Simulation summary

Within HSE06, the (100) surface of HfRhPtIn [I-4m2] (8.4 Å film) is found to have a density of states N(E) averaged over approximately EF ± 0.2 eV of 0.467 states/eV per atom.

Au2InSn [#59] was studied in HSEsol, where its density of states N(E) averaged over approximately EF ± 0.2 eV equals 0.288 states/eV per atom.

a UMoC2(001) slab [#62] (5.5 Å film) was studied in r2SCAN+SOC, where its density of states N(E) averaged over approximately EF ± 0.2 eV equals 1.190 states/eV per atom.

a V4WRu(100) slab [#65] (4.2 Å film) was studied in optB88-vdW, where its density of states N(E) averaged over approximately EF ± 0.2 eV equals 1.397 states/eV per atom.

The (001) surface of RuIr [Pmma] (9.4 Å film) was studied in PBEsol, where its density of states N(E) averaged over approximately EF ± 0.2 eV equals 1.506 states/eV per atom.

The (110) surface of Mo3Cr [P4/mmm] (6.5 Å film) was studied in r²SCAN (remark: doubtful), where its density of states N(E) averaged over approximately EF ± 0.2 eV equals 0.804 states/eV per atom.

a TaNb2VN4(11-20) slab [#156] (5.8 Å film) was studied in optPBE-vdW, where its density of states N(E) averaged over approximately EF ± 0.2 eV equals 0.594 states/eV per atom, its electron spin polarization in an energy window around EF equals -0.69 % and its largest local magnetic moment (spin contribution) equals 0.690 μB.

The (100) surface of Ti2VSi2Ge [Cmmm] (10.6 Å film) was studied in HSE06, where its density of states N(E) averaged over approximately EF ± 0.2 eV equals 0.423 states/eV per atom.

The (100) surface of PrCuSb2 [P4/nmm] (4.3 Å film) was studied in PBEsol, where its density of states N(E) averaged over approximately EF ± 0.2 eV equals 1.948 states/eV per atom, its electron spin polarization in an energy window around EF equals 79.85 % and its largest local magnetic moment (spin contribution) equals 2.157 μB.

The (101) surface of Ti2Ag [I4/mmm] (8.4 Å film) was studied in r²SCAN, where its density of states N(E) averaged over approximately EF ± 0.2 eV equals 1.023 states/eV per atom.

Within HSE06, a slab cut parallel to the (11-20) plane of TiZnGa (about 8 Å thick) is found to have a density of states N(E) averaged over approximately EF ± 0.2 eV of 0.445 states/eV per atom.

Within r2SCAN+SOC, Pd2Au2Bi [#127] is found to have a density of states N(E) averaged over approximately EF ± 0.2 eV of 0.457 states/eV per atom.

a La2Ni2Ag(101) slab [#127] (11.8 Å film) was studied in HSE06, where its density of states N(E) averaged over approximately EF ± 0.2 eV equals 0.561 states/eV per atom.

KErTe2 [#166] was studied in r²SCAN (remark: doubtful), where its density of states N(E) averaged over approximately EF ± 0.2 eV equals 1.267 states/eV per atom.

a ScPtIn2(100) slab [#139] (6.7 Å film) was studied in r2SCAN+SOC (remark: doubtful), where its density of states N(E) averaged over approximately EF ± 0.2 eV equals 0.670 states/eV per atom.

Within PBEsol, a slab cut parallel to the (110) plane of Sr2Ni3 (about 9 Å thick, with La for the outermost Sr) is found to have a density of states N(E) averaged over approximately EF ± 0.2 eV of 0.672 states/eV per atom.

a ScAgGe(11-20) slab [#187] (6.5 Å film) was studied in optPBE-vdW, where its density of states N(E) averaged over approximately EF ± 0.2 eV equals 0.629 states/eV per atom.

Within r²SCAN, a dirubidium chromium tetrachloride(100) slab [#139] (9.9 Å film) is found to have a density of states N(E) averaged over approximately EF ± 0.2 eV of 0.131 states/eV per atom, an electron spin polarization in an energy window around EF of 100 % and a largest local magnetic moment (spin contribution) of 3.696 μB.

The (010) surface of Sc2Ru3Al [Cmmm] (13.1 Å film) was studied in HSE06, where its density of states N(E) averaged over approximately EF ± 0.2 eV equals 0.496 states/eV per atom.

Within r²SCAN, CrB-type scandium monosilicide is found to have a density of states N(E) averaged over approximately EF ± 0.2 eV of 0.483 states/eV per atom and an average vF of 4.621 10⁵ m/s.

Pt4Ag5 [#139] was studied in TM, where its density of states N(E) averaged over approximately EF ± 0.2 eV equals 0.618 states/eV per atom.

Within r²SCAN, Sc3Ir2Ni [P4/mmm] is found to have a density of states N(E) averaged over approximately EF ± 0.2 eV of 0.420 states/eV per atom.

Within vdW-DF3-opt1, a Sc2SiTe(10-10) slab [#166] (6.8 Å film) is found to have a density of states N(E) averaged over approximately EF ± 0.2 eV of 0.886 states/eV per atom.

Within PBEsol, a MgRhZn(001) slab [#139] (13.6 Å film) (remark: doubtful) is found to have a density of states N(E) averaged over approximately EF ± 0.2 eV of 0.477 states/eV per atom.

an Ag4Zn5(100) slab [#139] (16.5 Å film) was studied in OFR2, where its density of states N(E) averaged over approximately EF ± 0.2 eV equals 0.308 states/eV per atom.

Within PBEsol, a HfCoPt2(100) slab [#139] (5.8 Å film) is found to have a density of states N(E) averaged over approximately EF ± 0.2 eV of 1.085 states/eV per atom, an electron spin polarization in an energy window around EF of -35.28 % and a largest local magnetic moment (spin contribution) of 1.742 μB.

Within rev-vdW-DF2, a Pd8AuSn2(001) slab [#71] (17.9 Å film) is found to have a density of states N(E) averaged over approximately EF ± 0.2 eV of 0.488 states/eV per atom.

The (10-11) surface of Ta6NbCo6 [R-3m] (8.4 Å film) was studied in HSEsol, where its density of states N(E) averaged over approximately EF ± 0.2 eV equals 0.753 states/eV per atom.

A slab cut parallel to the (010) plane of NiCu2Al2 (about 7 Å thick ({001} on the underlying tetragonal axes), with Sn for the outermost Al) was studied in HSE06 (remark: doubtful), where its density of states N(E) averaged over approximately EF ± 0.2 eV equals 0.319 states/eV per atom.

Within vdW-DF-C09, CaIrP [#109] is found to have a density of states N(E) averaged over approximately EF ± 0.2 eV of 0.415 states/eV per atom.

a Zr5Ru(100) slab [#12] (5.1 Å film) was studied in TM, where its density of states N(E) averaged over approximately EF ± 0.2 eV equals 1.420 states/eV per atom.

CoAuIn3 [#156] was studied in optB88-vdW, where its density of states N(E) averaged over approximately EF ± 0.2 eV equals 0.342 states/eV per atom.